Simulation summary

Compound & Symmetry & Functional & Remark & Bulk/shear modulus ratio & Longitudinal wave velocity [km/s] & Shear-wave speed cs [km/s] & Average acoustic velocity [km/s] & T_Debye [K] & Amorphous limit of the lattice thermal conductivity [W m⁻¹ K⁻¹] \\
\hline
SrNi2Zn3 & Cmcm & r2SCAN & metallic, and in good metals electrons carry most of the heat & 2.71 & 4.32 & 2.15 & 2.41 & 280 & 0.73 \\
Ba2Ag3Zn4Al & P-4m2 & r2SCAN & metallic, and in good metals electrons carry most of the heat & 4.41 & 3.21 & 1.34 & 1.51 & 158 & 0.40 \\
V6ZnGa & Amm2 & r2SCAN & metallic, and in good metals electrons carry most of the heat & 2.40 & 5.90 & 3.05 & 3.42 & 427 & 1.2 \\
Ba3SiO & Pnma & r²SCAN+rVV10 & - & 1.85 & 3.84 & 2.15 & 2.40 & 229 & 0.47 \\
Sr2PtCu3Ga4 & P-4m2 & r2SCAN & metallic, and in good metals electrons carry most of the heat & 2.65 & 3.89 & 1.95 & 2.18 & 244 & 0.61 \\
LaZrPd2 & P4/mmm & r2SCAN & metallic, and in good metals electrons carry most of the heat & 3.84 & 3.95 & 1.74 & 1.96 & 210 & 0.53 \\
Ti4NbIr5 & P4/mmm & r2SCAN & metallic, and in good metals electrons carry most of the heat & 2.61 & 5.25 & 2.64 & 2.96 & 357 & 0.96 \\
orthorhombic SrZrO3 & Pnma & r2SCAN & - & 1.78 & 7.18 & 4.07 & 4.52 & 560 & 1.5 \\
Mg14ZnCrO16 & Pmmm & r²SCAN+U & - & 1.39 & 9.13 & 5.53 & 6.11 & 862 & 2.5 \\
Sr2YPd4Ga3 & P-4m2 & r2SCAN & metallic, and in good metals electrons carry most of the heat & 3.80 & 3.86 & 1.70 & 1.92 & 206 & 0.52 \\
Sc3Cu8Ga & R3m & r2SCAN & metallic, and in good metals electrons carry most of the heat & 2.61 & 5.14 & 2.59 & 2.91 & 357 & 0.98 \\
KCe(SO4)2·H2O & P21/c & r²SCAN+U & - & 2.03 & 4.20 & 2.29 & 2.55 & 322 & 0.88 \\
Sr3AgGa & Cmcm & r²SCAN+rVV10 & metallic, and in good metals electrons carry most of the heat & 1.74 & 3.18 & 1.81 & 2.01 & 186 & 0.36 \\
CrV2S6 & P2/c & r²SCAN+rVV10 & - & 1.64 & 4.32 & 2.51 & 2.78 & 315 & 0.75 \\
Ca2Sc3Bi4 & P21/c & r²SCAN+rVV10 & metallic, and in good metals electrons carry most of the heat & 1.74 & 3.70 & 2.11 & 2.35 & 232 & 0.48 \\
Mg5MnAu6 & Immm & r2SCAN & metallic, and in good metals electrons carry most of the heat & 2.70 & 3.63 & 1.81 & 2.03 & 233 & 0.60 \\